Computed values

## zinc blende indium monophosphide, Pd_In
HSE06 hybrid DFT results
shortest Pd–P bond length, q = -2: 2.36 angstrom
palladium displacement from the lattice site in the -2 charge state: 0.01 angstrom